Simulation summary

free-standing (110) film of 10 cation layers cut from zinc blende (F-43m) ZnO, indexed with a = 4.5 Å, b = 4.5 Å, c = 4.5 Å, no adsorbates / PBEsol on r²SCAN+rVV10 geometries (remark: not checked against measurements) / surface energy (mean of both faces): 1.0 J/m2 / energy relative to the bulk wurtzite (P63mc) phase: 202.7 meV per cation / energy of the crystal that it was cut from relative to the bulk wurtzite (P63mc) phase: 13.9 meV per cation / magnitude of the difference between its faces' vacuum levels: 0.00 eV
low-density a-InGaZnO$_{4}$ model with ρ = 4.75 g·cm⁻³, Zn atom (neighbours O at 1.93, 1.95, 2.01 and 2.03 Å; nearest metal Zn at 2.81 Å; 2.49 Å from the defect) at an O vacancy (charge +1; the missing O was bonded to 2 In and 1 Ga; nearest metals In at 1.6 Å, Ga at 1.9 Å, Zn at 2.5 Å, In at 2.8 Å and Ga at 3.0 Å) / HSE06 on r²SCAN geometries (remark: a learned potential made the glass; this form is never the stable one in HSE06) / net s spin on the atom (in its PAW sphere): -0.003 electrons / net p spin on the atom (in its PAW sphere): -0.002 electrons / net d spin on the atom (in its PAW sphere): 0.009 electrons
amorphous HfF$_{4}$ model, reaction Hf* + 4 F* + 3 CH4(g) → Hf vacancy + HfF(CH3)3(g) + 3 HF(g) at a top Hf atom (originally bonded to 6 F), 1.39 nm² surface cell / rev-vdW-DF2//r²SCAN+rVV10 (remark: r2SCAN+rVV10 missed its lab check on which materials etch; one site of one small amorphous model) / overall reaction energy per atom removed: 9.28 eV
Mo adatom on a free-standing 1T-TiS$_{2}$ monolayer with a nearest-neighbour S divacancy across the layer, one vacancy in the top and one in the bottom face / r²SCAN+rVV10 (remark: this method missed its lab check; the empty opening is metastable) / energy relative to the free atom (at the transition state for passing through): -2.64 eV / energy relative to bulk Mo (at the transition state for passing through): 3.35 eV / energy relative to an adatom on the pristine sheet (at the transition state for passing through): 1.39 eV
beta-Ga2O3 (space group C2/m), Nb on Ga's site, in its lowest form at each charge / DD-r²SCAN (remark: the supercell may bias an open shell's anisotropy; not checked against measurements) / slope of the formation energy with tensile biaxial strain in the (001) plane (charge +1, Fermi level at the valence band top): -115 meV/% / slope of the formation energy with tensile strain under uniaxial stress along [100] (charge +1, Fermi level at the valence band top): -3 meV/%
platinum film strained to the in-plane lattice constant of bare TiN(100), 3 monolayers / r²SCAN+rVV10 / work function: 5.78 eV / shortest distance from the first layer to substrate N: 2.07 Å / Bader charge per atom of the first layer: -0.24 e / magnitude of the top layer's Hirshfeld spin moment per atom: 0.40 μB / top layer's d-band centre relative to the Fermi level: -2.11 eV
formation of RhCl(CO)* and CO* from RhCl(CO)$_{2}$* on rhodium (111) precovered with CH$_{3}$ at an areal density of 6.0 × 10¹⁴ cm⁻², surface cell area 1.01 nm² / RPBE//rev-vdW-DF2 (remark: the barrier may be too high, as the path starts above the reactants' lowest state; the layer rearranges into a higher form than its reference, and a lower one may exist; the search may have missed a lower arrangement of the layer) / activation barrier from the adsorbed reactant: 0.59 eV / energy of the transition state relative to the gas-phase reactant: -0.41 eV / energy of the transition state less that on the clean surface, both relative to the gas: 1.25 eV
perovskite SrTiO$_{3}$ with 3 Sr replaced by Ba in a supercell of 4 formula units, lowest arrangement found, (001) film clamped to the lattice of SrVO3, space group P4mm / PBEsol (remark: not checked against measurements; functionals give different forms of the perovskite cell; for one orientation of the dopants) / lowest zone-center optical phonon (20-atom cell, no LO-TO splitting): 98 cm-1 / highest zone-center optical phonon (20-atom cell, no LO-TO splitting): 832 cm-1